First-principles data

orthorhombic InAl2NP2 (space group Imm2) by DFT (PBEsol) => V/N 18.2 Å3/atom